Simulation summary

HSE06 predicts that C on P's site next to Cd on In's site in zinc-blende InP (F-43m) (charge -1, spin 1/2, about C3v symmetry, nucleus: P with 4 In at 2.55 to 2.61 Å, 3.93 Å from the atom with the most spin, mean of 3 alike) (remark: the isotropic part lacks core polarization) has a principal ³¹P hyperfine value (smallest in size) of 27.3 MHz, a principal ³¹P hyperfine value (middle in size) of 27.8 MHz and a principal ³¹P hyperfine value (largest in size) of 72.2 MHz.